Computed values

rutile GeO2 (P42/mnm), N on O's site next to N on O's site, charge -1, spin 1/2, about C1 symmetry, nucleus: Ge with 5 O at 1.89 to 1.90 Å and 1 N at 1.92 Å, 1.92 Å from the atom with the most spin | r²SCAN on HSE06 geometries (remark: the isotropic part lacks core polarization) | isotropic ⁷³Ge hyperfine coupling a 14.6 MHz | axial ⁷³Ge hyperfine coupling b (A∥ = a + 2b) 0.46 MHz